rhombohedral BaCa₄ (R3̄m) | r²SCAN | nearest neighbours (Ca–Ca): 3.97 Å | nearest neighbours (Ba–Ba): 4.03 Å
monoclinic Mn₂VO₅ (C2/c) | r2SCAN+U | nearest neighbours (V–O): 1.69 Å | nearest neighbours (Mn–O): 1.95 Å
tetragonal SrZrTaIr₂ (I4̄m2) | r²SCAN | nearest neighbours (Ta–Ir): 2.64 Å | nearest neighbours (Zr–Ir): 2.64 Å | nearest neighbours (Sr–Ir): 3.47 Å
NaPuSiS4 (P-1) | r²SCAN | nearest neighbours (Si–S): 2.09 Å | nearest neighbours (Pu–S): 2.79 Å | nearest neighbours (Na–S): 2.92 Å